Calculated properties

[DFT (PBEsol)] rocksalt strontium selenide (Fm3̄m, #225), [001] axis strained by +2.4%, remaining dimensions unchanged (remark: doubtful): effective mass of electrons = 0.38 m_0
[r²SCAN+D3(BJ)] Ta3VO10 (Pm), on the lattice of Ta3NbO10 (remark: doubtful): effective mass of electrons = 2.82 m_0
[revPBE+D3(BJ)] orthorhombic Ca1 F7 H1 Sr3 (Amm2, #38): effective mass of electrons = 1.47 m_0
[DFT (PBE)] tetragonal Hf2 Li1 O6 Sb1 (I4̄2m, #121), at 4 GPa: effective mass of electrons = 0.48 m_0
[DFT-LDA] monoclinic Al1 B3 N4 (Pm, #6): effective mass of electrons = 0.63 m_0
[GFN1-xTB (tight binding)] tetragonal C5 Hf1 Si4 (I4̄, #82): effective mass of electrons = 2.88 m_0
[DFT (PBEsol)] chalcopyrite BeSiN2 (I-42d), +1.6% uniaxial strain along [001]: effective mass of electrons = 0.38 m_0
[DFT (PBE)] zhangpeishanite (BaFCl): effective mass of electrons = 0.58 m_0
[AM05] orthorhombic Ge1 Hf1 O8 Si2 (Imm2, #44): effective mass of electrons = 0.38 m_0
[TPSS] hexagonal potassium phosphide (P6₃/mmc, #194), sheared by +5.4% between the [11̄00] and [0001] axes: effective mass of electrons = 0.12 m_0
[DFT (PBEsol)] trigonal Al3 As1 Sb2 (P3m1, #156) (remark: doubtful: the gap is so narrow that the bands may be inverted): effective mass of electrons = 0.07 m_0
[r2SCAN meta-GGA] monoclinic Cd1 In2 Mg2 O8 Si1 (Cm, #8): effective mass of electrons = 0.30 m_0